DFT-HSE06 run on interstitial H near the HfO2/In-terminated InP(001) interface, 0.5 Å into the amorphous HfO2 from interface 2, the lower cation-terminated (001) face of InP against HfO2, bonded to 1 H at charge +1, bonded to 1 Hf + 1 In at charge -1, Fermi level at the VBM of InP, against H2 molecules (remark: one site in one model; the defect moves or rebonds away from this site; not checked against measurements) finished: defect formation energy E_f for q = +1 = -1.62 eV
ωB97M-V/SMD//B3LYP-D4 run on third transition state in the aqueous cleavage of the Si-Si bond of Si(OH)3-SiF3 (a cluster model of silicon) by F⁻, 3 further explicit waters, etchant at 1 mol/L, associative path; at this point: Si-O forms and H transfer finished: IAO net charge q(Si) of the central atom = 1.96 e, IAO partial charge of the leaving silicon atom = 1.38 e
HISS run on interstitial hydrogen close to the interface of a HfO2/SiO2 bilayer on (001)-oriented Si0.5Ge0.5 biaxially strained to the Si lattice constant, 0.6 Å into the amorphous SiO2 from interface 1, the upper (001) face of Si0.5Ge0.5 against SiO2, bonded to 1 Ge + 1 Si at charge +1, bonded to 1 Si at charge -1, Fermi level at the VBM of Si0.5Ge0.5, against H2 molecules (remark: one site in one model; its rebonding leaves an atom further out short of a bond; not checked against measurements) finished: defect formation energy E_f for q = 0 = 1.17 eV, defect formation energy E_f for q = -1 = 1.78 eV
PBEsol at r2SCAN's lattice run on hexagonal La2O3 (P-3m1), Al_La–N_O complex, charge +4, at a 4-fold site of O, C1 symmetry, local vibrational mode: the 3rd highest of 6, mainly a stretch of O-Al (remark: its lab check passed, but had no case like this) finished: vibrational frequency in the harmonic approximation = 728 cm^-1
DFT-r2SCAN run on beta-Ga2O3, N_O–Vac_Ga complex, with the Ga site 4-coordinated by O (⟨d⟩ = 1.84 Å) and the O site 3-coordinated by Ga (⟨d⟩ = 1.87 Å), net spin moment 1 μ_B at q = -1, 0 μ_B at q = -2, q = -2 metastable (remark: one charge is never the lowest (negative U); a lower electronic state was found; such barriers missed their lab check, and real ones can be far lower) finished: classical activation energy for electron capture at charge -1, from the CC diagram = 0.40 eV, nonradiative electron capture barrier in the Marcus approximation, charge state -1 before capture = 0.34 eV
rev-vdW-DF2 run on the reaction RuCl2(CO)3* → RuCl2(CO)2* + CO* on Ru/Si-terminated CsCl-type RuSi(110) precovered with 4.1 I per nm², 0.97 nm² cell (remark: this method missed its lab check on clean surfaces' barriers) finished: activation energy (E_a) relative to the adsorbed reactant state = 1.48 eV, transition-state energy referenced to the vapor-phase reactant = -0.29 eV
DFT-r2SCAN run on SiO2 (P42/mnm), cleavage on the (001) plane, rutile-type structure, cut between atomic planes 1.33 Å apart, with Si and O outermost on both sides (remark: on a k-mesh that may miss the band edges) finished: theoretical E_g (rigid opening δ = 0.15 Å) = 6.18 eV, theoretical E_g (rigid opening δ = 0.3 Å) = 5.61 eV, theoretical E_g (rigid opening δ = 0.45 Å) = 4.89 eV, theoretical E_g (rigid opening δ = 0.6 Å) = 4.16 eV, theoretical E_g (rigid opening δ = 0.8 Å) = 3.29 eV, theoretical E_g (rigid opening δ = 1.05 Å) = 2.42 eV
vdW-DF2 run on SiMe2(NMe2)2 adsorbed on bare TiN(111), ending in Ti, coverage 1.08 per nm², reacted: split into SiC4H10N (on Ti), 2 × H (on Ti) and C2H6N (on Ti), 1 Si-N and 2 C-H bonds opened (remark: the same calculation in r2SCAN+rVV10 missed its lab check; other products may be lower) finished: reaction energy for chemisorption from the gas, with reaction at the surface (negative = exothermic) = -4.88 eV
a mean-field microkinetic model on rev-vdW-DF2 (worse than guessing on published processes) run on thermal ALD of Al3Ta on Al-terminated Al3Ta(110) from Ta((CH3)3CN)(N(CH3)2)3, then Al(N(CH3)2)3, then H2, doses: 10 Pa for 2 s then 100 Pa for 10 s then 100 Pa for 10 s, with 5 s purges (remark: this model missed its lab check; growth from the precursor alone may be false; the model has no sink for the precursor's carbon, so any that stays limits growth; saturation is unsure, as dense layers rebuild the surface; no growth of Al3Ta, with solid AlN favoured; that may be false, as this functional puts deposition too far uphill) finished: net Al growth per cycle at 200 °C = 0.00 atoms/nm², net Ta growth per cycle at 200 °C = 0.00 atoms/nm²
DFT-r2SCAN run on amorphous Ga-Zn mixed oxide with a molar Ga-to-Zn ratio of 1:1, O atom (bonded to 1 Ga and 3 Zn; 3.63 Å from the defect) at an O vacancy holding one H (charge -1; as H on metal; the missing O was bonded to 2 Ga and 2 Zn; nearest metals Ga at 1.1 Å, Ga at 1.7 Å, Zn at 2.3 Å, Zn at 2.4 Å and Zn at 3.5 Å) (remark: not checked against measurements; a learned potential made the glass; metals trap two of the electrons; without the cell's charged background, about 0.2 eV higher per unit of positive charge; with the core hole its sign may differ) finished: initial-state O 1s core-level binding energy shift relative to the O average in the defect-free film = 0.22 eV, ΔE_B(O 1s, initial state) with respect to the same site in the defect-free cell = -0.03 eV
optB88-vdW//rev-vdW-DF2 run on I elimination from adsorbed SiH2I2 to adsorbed SiH2I on Si-terminated IrSi(011) (lattice axes b < a < c) carrying 19.1 Ir/nm², simulation cell of 1.57 nm² in the surface plane (remark: the same calculation in rev-vdW-DF2 missed its lab check on clean surfaces' barriers; the surface itself rearranges; an adsorbed state may be short-lived; the saddle is mainly another motion than the bond's breaking) finished: activation energy of the reverse reaction from the separately adsorbed products = 2.15 eV
PBEsol on HSE06 geometries run on monoclinic HfO2 (P21/c), Ca on Hf's site next to Nb on Hf's site, charge -2, spin 1/2, about C1 symmetry, nucleus: O with 1 Hf at 1.98 Å, 1 Nb at 1.99 Å and 1 Ca at 2.33 Å, 1.99 Å from the atom with the most spin (remark: the sign means little, as η is near 1) finished: ¹⁷O nuclear quadrupole coupling e²Qq/h = 1.59 MHz
G0W0@ωB97X-D3(BJ)//ωB97X-D3(BJ) run on gaseous FeH(CO)2, name: dicarbonylhydridoiron (remark: not checked against measurements; a ground state's spin is unsure) finished: binding energy of occupied level 1, counted from the highest, with levels of like energy grouped = 7.6 eV, binding energy of occupied level 2, counted from the highest, with levels of like energy grouped = 8.0 eV, binding energy of occupied level 3, counted from the highest, with levels of like energy grouped = 8.5 eV, binding energy of occupied level 4, counted from the highest, with levels of like energy grouped = 9.8 eV, binding energy of occupied level 5, counted from the highest, with levels of like energy grouped = 9.8 eV, binding energy of occupied level 6, counted from the highest, with levels of like energy grouped = 10.2 eV
transition-state theory on HSE06-D3(BJ) on r2SCAN+rVV10 geometries run on one P atom on free-standing monolayer 1H-WS2 with two S vacancies, one in each face and as close as they can be (remark: not checked against measurements; bonds of the sheet break open; only between two bound sites, not for getting free; leaving the opening costs more; rough, by a factor of ten or more; no tunnelling) finished: log10 of the hopping rate in 1/s over the barrier through the sheet, from the landing position at 25 °C = -27.2, log10 of the hopping rate in 1/s over the barrier through the sheet, from the landing position at 400 °C = -4.9
optB88-vdW//rev-vdW-DF2 run on the reaction Hf(cyclo[CCHCHCHCH])Cl3* → HfCl3* + cyclo[CCHCHCHCH]* on Hf/N-terminated HfN(100) (remark: this method puts whole depositions too far uphill) finished: reaction energy E_rxn, non-interacting separate adsorbates = 1.47 eV
HSE06 on r2SCAN geometries run on amorphous InGaZnO_x (In/Ga/Zn molar ratio 1/3/2), Ga atom (bonded to 4 O at 1.82 to 1.86 Å) (the highest in coupling of 3 such), defect-free, melt-quenched sample 8 (remark: such values missed their lab check; a learned potential made the glass) finished: gallium-71 quadrupolar coupling C_Q = 16.5 MHz